{"formula": "hydroxylated monoclinic ZrO2(-111), with 4.5 bridging OH per nm²", "case": "N atom (bonded to 2 C and Ti; one of 2 alike) of intact adsorbed Ti(NMe2)4, coverage 0.75 per nm²", "xc": "r2SCAN+rVV10", "remark": "a bond of the surface opens", "internuclear distance of the nitrogen-carbon bond [angstrom]": 1.45, "internuclear distance of the nitrogen-titanium bond [angstrom]": 1.94, "Δz above the uppermost heavy atom of the adsorbate-free surface [angstrom]": 3.4}
{"formula": "w-aluminum nitride", "case": "Al-site Mn, charge -1, spin 5/2, about C3v symmetry, nucleus: Al with 4 N at 1.84 to 1.91 Å, 3.12 Å from the atom with the most spin, mean of 6 alike", "xc": "DD-PBE0 on HSE06 geometries", "remark": "the isotropic part lacks core polarization", "a_iso(²⁷Al) [MHz]": 2.80, "²⁷Al dipolar hyperfine coupling b (A_∥ = a_iso + 2b) [MHz]": 0.60}
{"formula": "diamond cubic silicon", "sg": "#227", "case": "Sb–Pt complex (Sb_Si–Pt_Si), charge 0, spin 1/2, about Cs symmetry, nucleus: Si with 4 Si at 2.35 to 2.36 Å, 5.91 Å from the atom with the most spin, mean of 2 alike", "xc": "HSE06", "remark": "the isotropic part lacks core polarization", "²⁹Si Fermi contact term [MHz]": -25.1, "silicon-29 dipolar hyperfine coupling constant (A∥ − A_iso)/2 [MHz]": -3.79}
{"formula": "nitrogen interstitial near the heterointerface of an amorphous HfO2 film on amorphous In3GaZn2O8", "case": "0.6 Å into the amorphous In3GaZn2O8 from interface 2, bonded to 2 O at charge +3, bonded to 2 Hf + 1 In + 1 O at charge -1", "xc": "r²SCAN", "remark": "one site in one model; includes a wider rearrangement of the stack; not converged with the cell's size; the same calculation in HSE06 missed its lab check", "U_eff (q = +2) [eV]": 0.47, "U_eff (q = +1) [eV]": -0.12, "U_eff (q = 0) [eV]": 0.72}
{"formula": "Rh", "sg": "Fm-3m", "case": "free-standing 1.67 nm diameter [110] nanowire, 43 atoms per repeat", "xc": "RPBE on rescaled r2SCAN geometries", "remark": "functionals differ widely on its moments", "max. site magnetic moment [μB]": 0.00}
{"formula": "an O vacancy near the interface of amorphous Al2O3 on monolayer MoS2", "case": "3.7 Å into the amorphous Al2O3 from interface 1, at a site bonded to 3 Al", "xc": "HSE06+D3(BJ)", "remark": "one site in one model", "net spin magnetic moment in charge state 0 [μB]": 0.00, "closest Al–Al distance across the vacancy at charge 0 [angstrom]": 2.68}
{"formula": "monoclinic hafnia", "sg": "#14", "case": "Li–Mg complex (Li_i–Mg_Hf), charge -1, atom: Mg with 6 O at 2.01 to 2.31 Å and 1 Li at 2.30 Å, part of the defect", "xc": "HSE06 ΔSCF on r2SCAN geometries", "remark": "such values missed their lab check, which had only other elements; the frozen core may make Mg's shifts 10 to 20% too large", "ΔE_B(Mg 2p) relative to Mg_Hf (q = -2) [eV]": 0.14}
{"formula": "bare C54-TiSi2(001)", "case": "Cl atom (bonded to Ti of the surface) of reacted WCl5 (split into Cl4W (on Si and Ti) and Cl (on Ti)), coverage 0.64 per nm²", "xc": "r2SCAN ΔSCF on r2SCAN+rVV10 geometries", "remark": "its lab check passed, but had no case like this; the thin slab distorts; the surface is metastable, as it has a lower form; other products may be lower", "Cl 2p3/2 core-level binding energy relative to E_F (calibrated against one experimental peak) [eV]": 198.05}
{"formula": "polar orthorhombic (Pca21) HfO2 with Er on 6.25% of the cation sites and compensating vacancies on 1.56% of the O sites", "case": "(111) film at +2% biaxial strain, one quasi-random Hf30Er2O63 cell, uniform polarization reversal with the polar and spacer layers swapping roles", "xc": "r²SCAN", "remark": "not checked against measurements", "ΔE between final and initial polarization states, E_final − E_initial, with dopants kept on their original sites [meV per formula unit]": 7.0, "½ΔP on switching, c-axis component [μC cm⁻²]": 40.6}
{"formula": "a 6-atom Mg cluster on α-cristobalite SiO2(101) with 4.9 F per nm²", "case": "lowest heaped or upright form", "xc": "r2SCAN+rVV10", "shortest Mg-Mg distance in the cluster [angstrom]": 2.90, "minimum distance to surface F atoms [angstrom]": 3.12, "sum of the Bader charges of the cluster atoms [e]": 0.23, "net Hirshfeld spin moment of the cluster [μB]": 0.0, "metal–support adhesion energy of the whole cluster, with the free cluster held in its adsorbed shape (positive if bound) [eV]": 0.46}
{"formula": "Pt(CH3)2(CO)2* → Pt(CH3)(CO)2* + CH3* on Pt(111)", "xc": "harmonic transition-state theory on RPBE//rev-vdW-DF2", "base-10 logarithm of the forward reaction rate constant in s⁻¹ at 200 °C": 2.6, "base-10 logarithm of the forward reaction rate constant in s⁻¹ at 300 °C": 4.4, "base-10 logarithm of the forward reaction rate constant in s⁻¹ at 400 °C": 5.6, "log10 of the fraction of gas-phase collisions with the surface that lead to reaction at 300 °C": -4.7}
{"formula": "adsorbed Co monomer on Au(111) stretched biaxially by 3%", "xc": "r2SCAN+rVV10", "adatom–Au bond length (shortest) at the lowest-barrier diffusion transition state [angstrom]": 2.45, "z_TS − z_top(clean) for the lowest-barrier hop [angstrom]": 1.58, "net Bader charge at the saddle point of the lowest-energy hopping path [e]": 0.50, "absolute Hirshfeld spin moment of the adatom at the saddle point of the easiest hop [μB]": 2.18}
{"formula": "Ga-site vacancy close to the HfO2/GaAs(110) interface", "case": "in GaAs, 5.0 Å off interface 2, lower face (110) of GaAs against HfO2, bonded to 4 As", "xc": "HSE06", "remark": "one site in one model; the defect moves or rebonds away from this site; this method missed its lab check", "defect transition level (+1/-2) above E_V of GaAs [eV]": 0.48, "energy from the +1/-2 defect transition level up to the GaAs CBM [eV]": 0.77, "(+1/-2) charge transition level above the VBM of amorphous HfO2 [eV]": 3.65, "E_c − E(+1/-2), amorphous HfO2 [eV]": 1.91}
{"formula": "the reaction Al(Me-amd)(CH3)* → Al(CH3)* + Me-amd* on Al/Ru-terminated RuAl(110)", "case": "Me-amd: N,N'-dimethylacetamidinate", "xc": "harmonic transition-state theory on rev-vdW-DF2", "remark": "this method missed its lab check on barriers", "base-10 logarithm of the forward reaction rate constant in s⁻¹ at 200 °C": 8.0, "base-10 logarithm of the forward reaction rate constant in s⁻¹ at 300 °C": 8.4, "base-10 logarithm of the forward reaction rate constant in s⁻¹ at 400 °C": 8.7, "lg(k_rev/s⁻¹) at 300 °C, site-normalised, unit coverages": 7.9}
{"formula": "tungsten (W)", "sg": "#229", "case": "freestanding 1.12-nm-thick (110)-oriented thin film, slab of 5 atomic layers, ordered O adlayer (7 atoms/nm²) on the top surface", "xc": "r²SCAN", "remark": "not checked against measurements", "adsorption energy per O atom relative to ½ O2 (negative = bound, no ZPE) [eV]": -4.32}
{"formula": "initially clean α-Al2O3(1-102) surface with 4.1 O atoms per nm² each replaced by 2 F", "case": "reaction O(surface) + F2(g) → 2 F(surface) + 1/2 O2(g), cell area 1.22 nm²", "xc": "rev-vdW-DF2//r2SCAN+rVV10", "remark": "not checked against measurements; a rebuilt layer, which a real surface needn't reach", "mean energy change of the reaction on going from zero to this coverage [eV]": -5.07}